[r2SCAN+rVV10] rhombohedral sodium titanium disulfide (R-3m, no. 166), using the NaCrS2 cell parameters: net magnetic moment = 0.25 μB per atom